Computed values

At the LDA level, HgCu5 (P4/mmm) shows a volume per atom of 12 Å^3/atom.
According to PET-MAD-S 1.6 (machine-learned potential), SnGe2SeTe2 (P-3m1) has a lowest optical phonon frequency at Γ (imaginary shown as negative) of -91.93 cm⁻¹.
At the r²SCAN level, MnCu2Ga (Fm-3m) (initial space group: Fm-3m) shows an a of 5.916 Å, a D_calc of 8.075 g/cm³, a mean nearest-neighbour (NN) spacing of 2.562 Å and a minimum pair distance r_min around Cu sites of 2.562 Å.
At the GGA-PBEsol level, Zr3Au2In (P4/mmm) (uniaxial ε_[001] = +2%, ε⊥ = 0) shows a computed band gap Eg of 0.0 eV.
According to MACE-MPA-0 (machine-learned potential), Mn2Fe3Pt5 (P4/mmm) (lattice fixed to that of Mn2Fe3Ni5) has a Hill shear modulus of 218.0 GPa, a polycrystalline Young's modulus (Hill) of 563.1 GPa, an elastic stiffness c11 of 789.8 GPa, an elastic stiffness c12 of 156.1 GPa, an elastic stiffness c13 of 355.2 GPa and an elastic stiffness c33 of 768.0 GPa.
At the LDA level, Fe3SnCd2 (P4/mmm) (remark: doubtful: it relaxed to a cell whose proportions differ from the given one's by over 8%) shows a ΔEf of 0.4 eV atom⁻¹.
At the GGA-PBEsol level, Mo4Ru3Al (Pmmm) shows a ΔEf of 0.2 eV atom⁻¹.
According to rVV10, Ne (Im-3m) (under biaxial strain of +3% in the (001) plane) (remark: doubtful: two programs disagree under rVV10) has a reciprocal of the direction-averaged inverse hole effective mass of 5.336 m_e.
According to LDA, Xe (Fm-3m) (initial structure: fcc) has a computed band gap Eg of 5.8 eV. In the lab, Xe (solid) shows a band gap of 9.3 eV (at normal density).
According to GGA-PBEsol, Al5GaN5As (P1) (under biaxial strain of +1.2% in the (001) plane) has an electron effective mass m* of 0.23 m_e.
According to EAM (force field), W3Pb (Pm-3n) (under biaxial strain of +1.5% in the (111) plane) has a volume per atom of 19 Å^3/atom.
According to TPSSh, CuIrSnSe4 (Imma) has a computed min. direct gap of 0.864 eV.
According to GGA-PBEsol, Cu2NiSn (P4/nmm) has a lowest optical phonon frequency at Γ (imaginary shown as negative) of 96.24 cm⁻¹.
At the HSE level, GaInO3 (Cmcm) shows a computed band gap Eg of 2.7 eV. Measurements on GaInO3 (β-Ga2O3 type, C2/m) find a band gap of 3.3 eV (approximate).
At the PBEsol+SOC level, HfWTi2Si4 (Pmm2) shows a computed band gap Eg of 0.0 eV.
At the SevenNet-0 (machine-learned potential) level, SmOF (R-3m) shows a volume per atom of 15 Å^3/atom.
At the PBEsol+SOC level, Co3CuAl4 (Pmmm) shows a magnetization M of 0.1 μ_B/atom.
According to r²SCAN+D3(BJ), Mg3LiAg2 (P4/mmm) has a density of states N(E) averaged over approximately EF ± 0.2 eV of 0.301 states/eV per atom.
According to r²SCAN, Sc4SbS2 (Cmcm) has a volume per atom of 20 Å^3/atom.
According to HSE, YSc2As3 (I4/mmm) has a computed band gap Eg of 0.0 eV.
According to optB88-vdW, C4H9PO4S (Pc) has a reciprocal of the direction-averaged inverse hole effective mass of 1.918 m_e.
According to PBEsol+DMFT, MoCrSb4 (Cm) has a maximum long-time d-shell magnetic moment in the paramagnetic phase of 2.495 μ_B and a max. d-shell μ_inst of 3.048 μ_B.
According to MACE-MPA-0 (machine-learned potential), Hg2Cd3Se3Te2 (Cm) has an incompressibility of 36 GPa.
According to SevenNet-0 (machine-learned potential), PtAu5 (C2/m) has a volume per atom of 18 Å^3/atom.